Computed values

second transition state in the aqueous cleavage of the Ge-O bond of Ge(OH)2F-OSiH3 (a cluster model of SiGe's oxide) by OH⁻, 3 further explicit waters, etchant at 1 mol/L, associative path; at this point: Ge-O breaks; ωB97M-V/SMD//B3LYP-D4; Ge-O Wiberg bond order (bond to the leaving group): 0.09; IAO partial charge of the central Ge: 1.80 e; IAO charge on the leaving O: -1.04 e